## Zn4S3Se (#6), -0.75% uniaxial deformation along [001]
r²SCAN results
electron effective mass: 0.18 m_e

## Si2CGe (P-4m2), -1% uniaxial strain along [100]
GGA-PBEsol results
density of states within about 0.2 eV of the Fermi level: 0.189 states/eV per atom